First-principles data

Q: What does ωB97M-V//ωB97X-D3(BJ) give for the gas-phase dissociation HfCl3(OSiMe3) → HfCl2(OSiMe3) + Cl (remark: not checked against measurements)?
A: The bond cleavage energy at 0 K is 5.33 eV.

Task: estimate the PBE0-D3(BJ)//ωB97X-D3(BJ) result for the gas-phase dissociation NHiPr → MeCH=NH + CH3 (parent molecule: isopropylaminyl radical) (remark: not checked against measurements).
Answer: bond cleavage energy at 0 K 0.83 eV

Task: estimate the B2GP-PLYP-D3(BJ)//ωB97X-D3(BJ) result for the gas-phase dissociation VO(OiPr) → VO + OiPr (remark: not checked against measurements).
Answer: bond cleavage energy at 0 K 4.08 eV

Task: estimate the CCSD(T)//ωB97X-D3(BJ) result for the gas-phase bond fission of NCl2Br yielding NClBr + Cl (remark: not checked against measurements).
Answer: bond cleavage energy at 0 K 1.52 eV

Task: estimate the r2SCAN-D4//ωB97X-D3(BJ) result for the gas-phase dissociation GeMe3(CF3) → GeMe3 + CF3 (remark: not checked against measurements).
Answer: bond cleavage energy at 0 K 3.29 eV

Task: estimate the ωB97M-V//ωB97X-D3(BJ) result for the gas-phase dissociation SnF4 → SnF3 + F (remark: not checked against measurements).
Answer: bond cleavage energy at 0 K 4.51 eV

Task: estimate the PBE0-D3(BJ)//ωB97X-D3(BJ) result for the gas-phase dissociation CrCp2 → CrCp + Cp (remark: not checked against measurements).
Answer: bond cleavage energy at 0 K 3.71 eV

Task: estimate the PBE0-D3(BJ)//ωB97X-D3(BJ) result for the gas-phase dissociation Fe(C4H6)(CO)2 → Fe(CO)2 + 1,3-C4H6 (ligand: butadiene) (remark: not checked against measurements; a ground state's spin is unsure).
Answer: bond cleavage energy at 0 K 2.04 eV

Q: What does PBE0-D3(BJ)//ωB97X-D3(BJ) give for the gas-phase dissociation TaO(OMe) → Ta(OMe) + O (remark: not checked against measurements)?
A: The bond cleavage energy at 0 K is 8.07 eV.

Q: What does CCSD(T)//ωB97X-D3(BJ) give for the gas-phase dissociation SiH3(OSiMe3) → SiH3 + OSiMe3 (remark: not checked against measurements)?
A: The bond cleavage energy at 0 K is 5.56 eV.

Task: estimate the r2SCAN-D4//ωB97X-D3(BJ) result for the gas-phase dissociation InMe(Me-amd) → In(Me-amd) + CH3 (Me-amd: N,N'-dimethylacetamidinato) (remark: not checked against measurements).
Answer: bond cleavage energy at 0 K 0.87 eV

Task: estimate the ωB97M-V//ωB97X-D3(BJ) result for the gas-phase dissociation HfCpBr3 → HfBr3 + Cp (remark: not checked against measurements).
Answer: bond cleavage energy at 0 K 4.59 eV

Task: estimate the PBE0-D3(BJ)//ωB97X-D3(BJ) result for the gas-phase dissociation InCl2(OtBu) → InCl(OtBu) + Cl (remark: not checked against measurements).
Answer: bond cleavage energy at 0 K 3.64 eV

Q: What does B2GP-PLYP-D3(BJ)//ωB97X-D3(BJ) give for the gas-phase dissociation Si(allyl)F3 → SiF3 + allyl (remark: not checked against measurements)?
A: The bond cleavage energy at 0 K is 3.57 eV.

Q: What does B2GP-PLYP-D3(BJ)//ωB97X-D3(BJ) give for the gas-phase bond fission of SiCl3Br yielding SiCl3 + Br (remark: not checked against measurements)?
A: The bond cleavage energy at 0 K is 3.87 eV.

Task: estimate the r2SCAN-D4//ωB97X-D3(BJ) result for the gas-phase bond fission of InCl2(OCH2CF3) yielding InCl(OCH2CF3) + Cl (remark: not checked against measurements).
Answer: bond cleavage energy at 0 K 3.68 eV

Q: What does r2SCAN-D4//ωB97X-D3(BJ) give for the gas-phase bond fission of CHClBr2 yielding CHClBr + Br (remark: not checked against measurements)?
A: The bond cleavage energy at 0 K is 2.38 eV.

Task: estimate the CCSD(T)//ωB97X-D3(BJ) result for the unimolecular gas-phase decomposition of Al(OH) to Al + OH (remark: not checked against measurements).
Answer: bond cleavage energy at 0 K 5.62 eV

Q: What does ωB97M-V//ωB97X-D3(BJ) give for cleavage of the NH–CH bond in gas-phase HCNH (parent molecule: iminomethyl radical) (remark: not checked against measurements)?
A: The bond cleavage energy at 0 K is 6.98 eV.

Q: What does r2SCAN-D4//ωB97X-D3(BJ) give for the gas-phase dissociation GeCl(NMe2) → Ge(NMe2) + Cl (remark: not checked against measurements)?
A: The bond cleavage energy at 0 K is 4.21 eV.

Task: estimate the B2GP-PLYP-D3(BJ)//ωB97X-D3(BJ) result for the gas-phase bond fission of LaOF yielding LaO + F (remark: not checked against measurements).
Answer: bond cleavage energy at 0 K 6.03 eV

Task: estimate the ωB97M-V//ωB97X-D3(BJ) result for cleavage of the FeCl(CO)3–CO bond in gas-phase FeCl(CO)4 (remark: not checked against measurements; a ground state's spin is unsure).
Answer: bond cleavage energy at 0 K 0.86 eV

Q: What does CCSD(T)//ωB97X-D3(BJ) give for the gas-phase dissociation SnH3Et → SnH3 + C2H5 (remark: not checked against measurements)?
A: The bond cleavage energy at 0 K is 2.77 eV.

Task: estimate the PBE0-D3(BJ)//ωB97X-D3(BJ) result for the gas-phase dissociation IrMe(CO) → IrMe + CO (remark: not checked against measurements; includes a large, rough spin-orbit shift).
Answer: bond cleavage energy at 0 K 2.44 eV

Q: What does r2SCAN-D4//ωB97X-D3(BJ) give for the gas-phase dissociation Cu(acac)(NCMe) → Cu(NCMe) + acac (NCMe: acetonitrile, acac: acetylacetonato) (remark: not checked against measurements)?
A: The bond cleavage energy at 0 K is 4.28 eV.

Task: estimate the r2SCAN-D4//ωB97X-D3(BJ) result for the gas-phase dissociation SnCl2(py) → SnCl2 + pyridine (py: pyridine) (remark: not checked against measurements).
Answer: bond cleavage energy at 0 K 1.04 eV

Task: estimate the PBE0-D3(BJ)//ωB97X-D3(BJ) result for the gas-phase dissociation BH2(OMe) → BH2 + OCH3 (remark: not checked against measurements).
Answer: bond cleavage energy at 0 K 5.79 eV

Q: What does CCSD(T)//ωB97X-D3(BJ) give for the gas-phase dissociation SnOI → SnI + O (remark: not checked against measurements)?
A: The bond cleavage energy at 0 K is 3.32 eV.

Q: What does r2SCAN-D4//ωB97X-D3(BJ) give for the gas-phase dissociation Si(OH)(OtBu)2 → Si(OH)(OtBu) + OtBu (remark: not checked against measurements)?
A: The bond cleavage energy at 0 K is 3.04 eV.

Task: estimate the CCSD(T)//ωB97X-D3(BJ) result for the gas-phase bond fission of BFCl2 yielding BFCl + Cl (remark: not checked against measurements).
Answer: bond cleavage energy at 0 K 5.13 eV

Task: estimate the PBE0-D3(BJ)//ωB97X-D3(BJ) result for the gas-phase dissociation SiMe3(NH2) → SiMe2(NH2) + CH3 (remark: not checked against measurements).
Answer: bond cleavage energy at 0 K 3.73 eV

Task: estimate the r2SCAN-D4//ωB97X-D3(BJ) result for the gas-phase bond fission of BHF2 yielding BHF + F (remark: not checked against measurements).
Answer: bond cleavage energy at 0 K 7.25 eV